[transition-state theory on optB88-vdW//r²SCAN+rVV10 (no better than guessing on published processes)] bare Ru(0001) versus amorphous SiO2 with 4.1 OH per nm², initial uptake of (2,4-dimethylpentadienyl)(ethylcyclopentadienyl)ruthenium after the inhibitor 3-hexyne (100 Pa; a full layer wherever it stays), precursor at 10 Pa (remark: r2SCAN+rVV10 missed its lab check on sticking probabilities; first steps on ideal surfaces, not a film's selectivity; one patch of a glass that a learned potential made; the limits are for a further step that takes 1 s or no time; the slab has a lower form; this approach missed its lab check on selectivity; uptake on Ru(0001) is rough; uptake on SiO2 is rough): lower bound on log10(r_uptake on Ru(0001) / r_uptake on SiO2) at 150 °C = -22.4, maximum log10 ratio of uptake rates, Ru(0001) over SiO2, at 150 °C (upper bound) = -18.1